Simulation summary

| crystal | symmetry | case | method | result |
|---|---|---|---|---|
| Hf1 Mn3 | I4mm | double counting: fixed, bands: r2scan, kelvin: 600, wavelength: 5000 | r2SCAN+DMFT at 600 K with a fixed double counting | energy gap of the paramagnetic phase in the DMFT optical-response calculation 0.0 eV; DMFT-calculated reflectivity R at λ = 5000 nm 85 %; α_DMFT(λ = 5000 nm) 30.6 per μm; DMFT optical conductivity integrated up to 0.5 eV, normalized to the band-structure value 111 %; α_sol (flat surface, DMFT) 36 %; visible light transmittance of a 10 nm metal film (DMFT) 23 % |
| Co3 Mn2 Si1 | P6₃/mmc | double counting: fixed, bands: r2scan, kelvin: 600, wavelength: 5000 | r2SCAN+DMFT at 600 K with a fixed double counting | energy gap of the paramagnetic phase in the DMFT optical-response calculation 0.0 eV; DMFT-calculated reflectivity R at λ = 5000 nm 85 %; α_DMFT(λ = 5000 nm) 31.3 per μm; DMFT optical conductivity integrated up to 0.5 eV, normalized to the band-structure value 112 %; solar absorptance α_s of the smooth metallic surface (DMFT) 33.2 %; visible light transmittance of a 10 nm metal film (DMFT) 19 % |